Calculations on the recoil ejection of O from the surface of monoclinic ZrO2(001) after fluorination, with 7.5 bridging F per nm² (kick along the outward normal to the O atom, which has 3 O-Zr bonds to the surface and lies 1.75 Å below the highest atom, 1.07 nm² cell at 0 K) with r2SCAN+rVV10 on r2SCAN geometries (remark: not checked against measurements) yield an E_removal (neutral O to infinite separation, unrelaxed) of 9.74 eV.

Calculations on the band of the antisymmetric C-H stretch of CH3 bonded to Si (6 modes per cell) at the reacting site before the step O-SiMe3* + SiH(NMe2)3 → O-SiH(NMe2)2* + SiMe3(NMe2) (earlier: SiMe3(NMe2) binds at O-H and loses NMe2 as HNMe2) on hydroxylated α-cristobalite SiO2(101) (single silanols, 4.9 OH/nm²) (1.6 nm² cell) with DFT-PBEsol (remark: not checked against measurements; rough, from few k-points) yield an absolute IR intensity A per cell (E ∥ surface, both directions summed) of 15 km/mol.

With r2SCAN+rVV10//rev-vdW-DF2, we obtain for the reaction Ru(cymene)(tmm)* → Ru(tmm)* + cymene* on Ru(0001) precovered with 3.8 NH per nm² (1.59 nm² cell, cymene: p-cymene, tmm: trimethylenemethane) (remark: the same calculation in rev-vdW-DF2 missed its lab check on clean surfaces' barriers; the path may rise further; only an estimate, as no saddle converged) a forward activation barrier from the adsorbed reactant of 1.20 eV.

With HISS, we obtain for C on Ga's site with added H near the interface of SiO2 on the polar faces of GaN (3.7 Å into the GaN from interface 1, the Ga face, (0001), of GaN against SiO2) (remark: one site in one model; a metastable level in HSE06; the passivant doesn't stay bonded at the defect; the same calculation in HSE06 missed its lab check) a Fermi level position above the GaN VBM where the stable charge state changes between +2 and +1 of 2.45 eV and a Fermi level position above the GaN VBM where the stable charge state changes between +1 and 0 of 2.01 eV.

With ωB97X-D3(BJ), we obtain for the transition state of the gas-phase ligand exchange Mo((CH3)3CN)2(N(CH3)2)2 + SiH(CH3)3 → MoH((CH3)3CN)2(N(CH3)2) + Si(CH3)3(N(CH3)2) (singlet path) a r(Si–N) for the bond being formed of 2.26 Å and a MBO(Si···N) for the bond being formed of 0.30.

Calculations on the SiH3CH2CHCH2* fragmentation step giving CH2CHCH2* + SiH3* on a CoSi2(110) slab with an Co/Si mixed termination with rev-vdW-DF2 (remark: this method missed its lab check; the path may rise further; it probably has a faster way to split; only an estimate, as no saddle converged) yield a forward activation barrier from the adsorbed reactant of 1.01 eV and a saddle-point energy with respect to the gaseous reactant of -0.36 eV.

Calculations on the reaction AlH(CH3)2* → AlH(CH3)* + CH3* on Al/Ni-terminated NiAl(110) precovered with 3.0 (EtCp) per nm² (1.64 nm² cell) with rev-vdW-DF2 (remark: this method missed its lab check on clean surfaces' barriers; an adsorbed state may be short-lived; the saddle has no imaginary mode on a rigid slab) yield an Ea,rev (from separately adsorbed products) of 0.21 eV.

Calculations on a defect pair of Y incorporated on the Al sublattice and an O interstitial in α-Al2O3 (space group R-3c, No. 167) (charge +2, spin 1, about C1 symmetry, nucleus: O with 1 O at 1.38 Å, 1 Al at 1.81 Å and 1 Y at 2.37 Å, part of the defect, 3.97 Å from the atom with the most spin) with DFT-HSE06 yield a ¹⁷O A-tensor eigenvalue of smallest magnitude of -37.1 MHz, a ¹⁷O principal hyperfine coupling constant (middle by magnitude) of -37.9 MHz, a ¹⁷O principal hyperfine coupling constant (largest in magnitude) of -115 MHz and a core-polarisation term of the isotropic ¹⁷O HFCC of 21.4 MHz.

With LAK on r2SCAN geometries, we obtain for a Ga atom (neighbours O at 1.86, 1.90, 1.91 and 1.97 Å; nearest metal Ga at 2.79 Å; 1.82 Å from the defect) at an O vacancy with one H 3.0 Å away (charge 0; as H on metal; the missing O was bonded to 3 Ga; the metals nearest to the vacant site are Ga at 1.6 Å, Ga at 1.8 Å, Ga at 2.2 Å, Ga at 3.5 Å and Ga at 3.5 Å) in amorphous In-Ga-O with In:Ga = 1:5 (remark: not checked against measurements; a learned potential made the glass; the isotropic part lacks core polarization; this form is never the stable one in HSE06) an isotropic hyperfine parameter for ⁶⁹Ga of 357 MHz, a smallest-magnitude principal value of the ⁶⁹Ga hyperfine tensor of 331 MHz, a ⁶⁹Ga hyperfine coupling Ayy (intermediate-magnitude principal value) of 334 MHz and a largest-magnitude principal component of the gallium-69 hyperfine interaction of 405 MHz.

Calculations on a defect pair of Al incorporated on the Hf sublattice and an O vacancy in monoclinic HfO2 (space group P2_1/c, No. 14) (on the O site with 4 Hf neighbours at a mean 2.20 Å, net spin 1 μB at charge 0 and 0 μB at charge -1, in a metastable form at charge 0) with DD-r2SCAN (remark: the host also self-traps holes; such values missed their lab check) yield a vertical emission energy for recombination of a valence band hole with the defect in charge state -1 of 3.64 eV and an E_abs for hole photoemission to the valence band from q = 0 (vertical) of 5.68 eV.

Calculations on an isolated titanium adatom on the (111) surface of aluminum subjected to 3% tensile biaxial strain with r2SCAN+rVV10 yield a shortest interatomic distance to Al at the top of the lowest hopping barrier of 2.61 Å, a perpendicular height at the transition state for the most favourable hop, referenced to the clean surface's highest atom of 2.01 Å, a QTAIM (Bader) charge at the saddle point of the lowest-barrier hop of 0.39 e and an absolute Hirshfeld spin moment of the adatom at the saddle point of the easiest hop of 2.05 μB.

With r2SCAN+rVV10, we obtain for single-layer Ga2S3 with an α-In2Se3-type structure (at +1% biaxial strain, in a form with both metals fourfold, on the polar form's lattice) (remark: not checked against measurements) a relative energy with respect to the polar structure of 72.98 meV per 5-atom cell.

With r2SCAN+rVV10, we obtain for the band of the antisymmetric Pt-C stretch of CH3 bonded to Pt (2 modes per cell) at the reacting site after the step Pt(MeCp)Me3 → C9H15Pt* + H* (Pt(MeCp)Me3 dissociates at a C-H bond of the ring's methyl) on clean (111) surface of iridium (1.0 nm² cell) (remark: not checked against measurements; the product may have lower forms) an IR intensity per cell with the field normal to the surface of 3.0 km/mol.

Calculations on BH3* → BH2* + H* on Mo(321) already carrying 6.3 × 10¹⁴ I adatoms/cm² (1.11 nm² cell) with RPBE//rev-vdW-DF2 (remark: any barrier to entering the layer is left out) yield a saddle-point energy with respect to the gaseous reactant of -1.18 eV.

With optB88-vdW on rev-vdW-DF2 geometries, we obtain for an ordered monolayer of the sulfonic acid C12H26O3S (R-SO3H → RSO3* + ½ H2, R = dodecyl) on (110) face of bare tantalum (5.21 molecules per nm², 2 per cell) (remark: not checked against measurements) a reaction energy per molecule relative to the uncoated surface and gas-phase molecules (negative = favorable) of -3.87 eV.

With LC-ωPBE-D3(BJ)/SMD//B3LYP-D4, we obtain for the aqueous hydrolysis of [GeF4-F]⁻ at its Ge–F bond with the help of HF (3 further explicit waters, etchant at 1 mol/L, associative path) (remark: this method missed its lab check; the change with temperature is unreliable) a log10(k_Eyring/s⁻¹) per bond at 80 °C with 1 mol/L etchant of 2.3.